Calculated properties

* pristine Ru(0001), reaction Ta(NtBu)(NMe2)3 → Ta(NMe2)3* + NtBu* (Ta(NtBu)(NMe2)3 = (tert-butylimido)tris(dimethylamido)tantalum), 1.01 nm² cell: r2SCAN+rVV10 (remark: crowded by its periodic images) Ta-N distance at the transition state (a bond that the reaction breaks) 2.64 Å, lower bound on the transition state's imaginary frequency 158 cm-1
* bare TiN(100), reaction Ta(NMe2)5 → Ta(NMe2)4* + NMe2* (Ta(NMe2)5 = pentakis(dimethylamido)tantalum), 1.16 nm² cell: r2SCAN+rVV10 (remark: crowded by its periodic images) Ta-N distance at the transition state (a bond that the reaction breaks) 3.95 Å, lower bound on the transition state's imaginary frequency 151 cm-1, zero-point correction to the transition-state energy (relative to the separated reactants) 0.04 eV